DFT results

Crystal, Case, Method, Remark, Result
amorphous In-Zn mixed oxide with a molar In-to-Zn ratio of 1:5, "O atom (bonded to 4 Zn at 1.92 to 2.18 Å), pristine, quenched model 5", LAK on r2SCAN geometries, such values missed their lab check; a learned potential made the glass, ¹⁷O quadrupolar coupling constant C_Q 4.77 MHz
amorphous In-Zn mixed oxide with a molar In-to-Zn ratio of 1:2, "O atom (bonded to 2 In and 2 Zn; 3.83 Å from the defect) at interstitial H (charge +1; as a hydroxyl; nearest metals In at 2.5 Å, In at 2.5 Å, In at 2.6 Å, In at 2.7 Å and In at 3.5 Å)", r²SCAN, "such values missed their lab check; a learned potential made the glass; includes a lasting rearrangement of the glass; the sign means little, as η is near 1", ¹⁷O quadrupolar coupling constant C_Q 2.89 MHz; EFG asymmetry parameter η 0.92
amorphous Ga-Zn mixed oxide with a molar Ga-to-Zn ratio of 1:2, "O atom (bonded to 2 Ga and 1 Zn at 1.82 to 1.90 Å), pristine, quenched model 3", r2SCAN with semicore states, such values missed their lab check; a learned potential made the glass, ¹⁷O quadrupolar coupling constant C_Q 4.55 MHz
amorphous In-Ga oxide (In:Ga = 1:2), "O atom (bonded to 1 In and 2 Ga; 2.62 Å from the defect) at interstitial H (charge -1; as H on metal; nearest metals In at 1.8 Å, In at 2.0 Å, Ga at 2.7 Å, Ga at 2.9 Å and Ga at 3.0 Å)", HSE06 on r2SCAN geometries, such values missed their lab check; a learned potential made the glass; usually not the lowest form at this charge, ¹⁷O quadrupolar coupling constant C_Q 4.58 MHz
amorphous Ga-Zn mixed oxide with a molar Ga-to-Zn ratio of 1:1, "O atom (bonded to 2 Ga and 1 Zn; 3.25 Å from the defect) at an O vacancy holding one H (charge +1; as H on metal; the missing O was bonded to 1 Ga and 3 Zn; nearest metals Zn at 1.9 Å, Zn at 1.9 Å, Ga at 2.0 Å, Zn at 2.4 Å and Zn at 3.7 Å)", LAK on r2SCAN geometries, "such values missed their lab check; a learned potential made the glass; the sign means little, as η is near 1", ¹⁷O quadrupolar coupling constant C_Q 4.14 MHz
amorphous In2O3, "O atom (bonded to 3 In; to 4 In without the defect; 3.65 Å from the defect) at an O vacancy holding two H (charge +2; as one H on metal and a hydroxyl; the missing O was bonded to 4 In; nearest metals In at 2.0 Å, In at 2.3 Å, In at 2.4 Å, In at 2.9 Å and In at 4.0 Å)", LAK on r2SCAN geometries, "such values missed their lab check; a learned potential made the glass; the sign means little, as η is near 1", ¹⁷O quadrupolar coupling constant C_Q -4.23 MHz
amorphous InGaZnO_x (In/Ga/Zn molar ratio 10/1/1), "O atom (bonded to 4 In; 3.90 Å from the defect) at an O vacancy with one H 3.6 Å away (charge -1; as H on metal; the missing O was bonded to 3 In and 1 Zn; the metals nearest to the vacant site are In at 1.7 Å, In at 2.0 Å, In at 2.3 Å, In at 3.5 Å and In at 3.9 Å)", LAK on r2SCAN geometries, "such values missed their lab check; a learned potential made the glass; it may ionize in a larger cell; metals trap two of the electrons, and in HSE06 such forms are almost never as stable as charge +1", ¹⁷O quadrupolar coupling constant C_Q 1.49 MHz
amorphous InGaZnO_x (In/Ga/Zn molar ratio 2/1/3), "O atom (bonded to 2 In and 2 Zn; 3.27 Å from the defect) at an O vacancy holding two H (charge 0; as two H on metals; the missing O was bonded to 1 Ga and 3 Zn; nearest metals Zn at 1.9 Å, Zn at 2.0 Å, Zn at 2.5 Å, Ga at 3.2 Å and Zn at 3.3 Å)", r²SCAN, such values missed their lab check; a learned potential made the glass, ¹⁷O quadrupolar coupling constant C_Q 1.00 MHz; EFG asymmetry parameter η 0.17
amorphous In-Ga oxide (In:Ga = 1:5), "O atom (bonded to 1 In and 2 Ga; 3.04 Å from the defect) at an O vacancy (charge 0; the missing O was bonded to 1 In and 2 Ga; nearest metals Ga at 1.4 Å, In at 1.7 Å, Ga at 2.6 Å, Ga at 3.5 Å and Ga at 3.5 Å)", r²SCAN, such values missed their lab check; a learned potential made the glass; includes a lasting rearrangement of the glass, ¹⁷O quadrupolar coupling constant C_Q 4.65 MHz; EFG asymmetry parameter η 0.42
amorphous In-Ga mixed oxide with a molar In-to-Ga ratio of 1:1, "O atom (bonded to 3 In and 1 Ga; 3.42 Å from the defect) at interstitial H (charge -1; as a hydroxyl; nearest metals In at 2.4 Å, Ga at 2.4 Å, Ga at 2.5 Å, Ga at 2.8 Å and Ga at 3.1 Å)", HSE06 on r2SCAN geometries, "such values missed their lab check; a learned potential made the glass; it may ionize in a larger cell; metals trap two of the electrons, and in HSE06 such forms are almost never as stable as charge +1", ¹⁷O quadrupolar coupling constant C_Q 3.22 MHz
amorphous In-Ga-Zn oxide (In:Ga:Zn = 3:1:1), "O atom (bonded to 1 In and 2 Ga at 1.85 to 2.16 Å), defect-free, quenched sample 8", r2SCAN with semicore states, such values missed their lab check; a learned potential made the glass, ¹⁷O quadrupolar coupling constant C_Q 6.33 MHz
amorphous Ga2O3, "O atom (bonded to 4 Ga at 1.91 to 2.28 Å), defect-free, quenched sample 6", LAK on r2SCAN geometries, such values missed their lab check; a learned potential made the glass, ¹⁷O quadrupolar coupling constant C_Q 3.65 MHz
amorphous Ga-Zn mixed oxide with a molar Ga-to-Zn ratio of 2:1, "O atom (bonded to 3 Ga; 3.14 Å from the defect) at an O vacancy (charge 0; the missing O was bonded to 2 Ga and 1 Zn; nearest metals Zn at 1.3 Å, Ga at 1.6 Å, Ga at 2.8 Å, Ga at 3.2 Å and Ga at 3.5 Å)", r²SCAN, such values missed their lab check; a learned potential made the glass; includes a lasting rearrangement of the glass, ¹⁷O quadrupolar coupling constant C_Q 5.60 MHz; EFG asymmetry parameter η 0.54
amorphous In-Ga oxide (In:Ga = 2:1), "O atom (bonded to 1 In and 2 Ga at 1.83 to 2.17 Å), defect-free, quenched sample 8", r2SCAN with semicore states, such values missed their lab check; a learned potential made the glass, ¹⁷O quadrupolar coupling constant C_Q 6.28 MHz
amorphous In-Zn oxide (In:Zn = 5:1), "O atom (bonded to 2 In and 2 Zn; 3.74 Å from the defect) at interstitial H (charge -1; as a hydroxyl; nearest metals Zn at 2.5 Å, Zn at 2.6 Å, In at 2.7 Å, In at 2.7 Å and In at 2.8 Å)", LAK on r2SCAN geometries, "such values missed their lab check; a learned potential made the glass; it may ionize in a larger cell; metals trap two of the electrons, and in HSE06 such forms are almost never as stable as charge +1", ¹⁷O quadrupolar coupling constant C_Q 1.26 MHz
amorphous In-Ga mixed oxide with a molar In-to-Ga ratio of 3:1, "O atom (bonded to 3 In and 1 Ga; to 2 In and 2 Ga without the defect; 3.52 Å from the defect) at an O vacancy (charge +2; the missing O was bonded to 2 In and 2 Ga; nearest metals Ga at 2.3 Å, In at 2.3 Å, Ga at 2.4 Å, In at 2.6 Å and Ga at 3.4 Å)", LAK on r2SCAN geometries, "such values missed their lab check; a learned potential made the glass; includes a lasting rearrangement of the glass; the sign means little, as η is near 1", ¹⁷O quadrupolar coupling constant C_Q 2.44 MHz